Computed values

With PBE, we obtain for ordered AlP0.2As0.8(11-20) (space group R3m, No. 160) (4.0 Å slab) an E_vac − E_VBM of 5.70 eV.